ωB97M-V//r²SCAN+rVV10 predicts that the etch step H2O2(g) → H2O (near the surface, with no covalent bond to it) + O (on the site's own Si and its neighbour Si), with the surface's Si-Si (the named bond) parted (the first reaction of H2O2 near the Si-Si dimer bond of (*Si)2(*SiH)Si(OH)) on (2×1) Si(100) with H on every dimer atom, one each (surface unit cell of 1.18 nm²) (remark: not checked against measurements) has a ΔE$_{ads}$ before reaction (negative if bound) of -0.42 eV and a reaction energy referenced to the separated reactants of -5.90 eV. HSE06-D3(BJ)//r²SCAN+rVV10 predicts that the reaction O-H* + HfCp(NMe2)3 → O-Hf(NMe2)3* + CpH (first ligand exchange) on α-cristobalite SiO2(101) with 4.9 single silanols per nm² (1.63 nm² cell) (remark: not checked against measurements) has an adsorption energy of the reactant before it reacts (negative values mean binding) of -1.13 eV and a ΔE$_{rxn}$ from the separated reactants to the separated products, at the most favourable site found of -1.06 eV. HSE06-D3(BJ)//r²SCAN+rVV10 with a ωB97M-V cluster correction gives the etch step (*Ge)(*Si)GeCl2 + HCl(g) → (*Si)GeCl3 + *GeH (HCl breaking the Ge-Ge back bond; once the site has reacted with 1 HCl) on Si0.5Ge0.5(100)-(2×1), with one Cl on each dimer atom (at the Ge that starts bonded to Cl at 2.17, Cl at 2.18, Si at 2.41 and Ge at 2.45 Å, whose 2.45 Å bond breaks, 1.22 nm² cell) (remark: not checked against measurements; includes the strain of a crowded layer; one random arrangement of the alloy) a ΔE$_{ads}$ prior to reaction (< 0 when bound) of -0.18 eV and a ΔE$_{rxn}$ from isolated reactants to product of 0.04 eV.